r²SCAN predicts that the (01-11) surface plane of MnFe6Ge2 [P-3m1, #164] has a surface energy of 2.13 J/m2.
r²SCAN predicts that EuZnGaSi5As2 [P-3m1] has a formation energy of -0.37 eV/atom.